DFT results

HSE06 hybrid DFT gives the (10-11) AlB2-type yttrium disilicide surface (10.4 Å film) a density of states N(E) averaged over approximately EF ± 0.2 eV of 0.370 states/eV per atom.